First-principles data

Crystal  Space group  Theory  Result
LaRh2Ir  R-3m  DFT (r2SCAN)  average partial charge on lanthanum by Bader partitioning 1.50 e; average partial charge on rhodium by Bader partitioning -0.44 e; average partial charge on iridium by Bader partitioning -0.62 e
Sr<sub>3</sub>SbBO<sub>3</sub>  P6<sub>3</sub>/mmc, #194  DFT (r2SCAN)  average partial charge on strontium by Bader partitioning 1.52 e; average partial charge on antimony by Bader partitioning -2.07 e; average partial charge on boron by Bader partitioning 2.40 e; average partial charge on oxygen by Bader partitioning -1.63 e